DFT results

Mn6InGaC2 (P4/mmm), +3% biaxial strain in the (001) plane / MACE-MPA-0 (machine-learned potential) / atomic volume 12.6 Å3/atom
Nb₅Co₁₁ (P4mm, #99) / PBEsol / DOS within ~0.4 eV of E_F 1.124 states/eV per atom / spin polarization around the Fermi energy -13.60 % / largest local magnetic moment (spin contribution) 0.800 Bohr magnetons
SnSi₂C₃ (P3m1, #156), (0001) in-plane biaxial strain of -3% / PBEsol0 / calculated minimum direct band gap 3.152 eV
WS3 (Imma), +2% biaxial strain in the (010) plane / GFN1-xTB (tight binding) / atomic volume 20.0 Å3/atom
MnS₂ (Pnma, #62) / PBEsol / E_f -0.59 eV atom⁻¹; vs experiment: MnS2 (hauerite, Pa-3): formation enthalpy = -223.8 kJ/mol (298 K)
ordered NiGe₀.₅Si₀.₅ (Pmm2, #25) / MS2 / atomic volume 12.0 Å3/atom
W₄Ag (Fmmm, #69), +2.4% (001) biaxial strain, out-of-plane dimension fixed / MACE-MPA-0 (machine-learned potential) / elastic strain energy 31.91 meV/atom / mean in-plane stress (negative in compression) 12.16 GPa
ordered K₀.₄Na₀.₆F (I4/mmm, #139) / HSE06 / calculated minimum direct band gap 8.017 eV
LuBiTi₂O₆ (P4/mmm, #123) / LDA / calculated VBM–CBM gap 0.00 eV
ZrPtS4 (P2/m) / PBE / calculated minimum direct band gap 0.830 eV
LiInCl₄ (R3̄m, #166) / PBEsol / calculated minimum direct band gap 2.445 eV
KLaTi₂O₆ (Amm2, #38) / MACE-MPA-0 (machine-learned potential) / lowest zone-center optical phonon frequency (negative if imaginary) 58.36 cm-1
Fe₃CoPd₄Ni₄ (Pmm2, #25), (001) in-plane biaxial strain of -1.6% / EAM (force field) / atomic volume 12.5 Å3/atom
K4MoCO6 (C2) / PBEsol / mean Mo-site bond distance (CN = 3) 1.879 Å
HgAlInO₂Se₂ (C2, #5) / SevenNet-l3i5 (machine-learned potential) / atomic volume 23.3 Å3/atom
BaCo2Cr2O8 (R-3) / PBE+U / E_f -1.94 eV atom⁻¹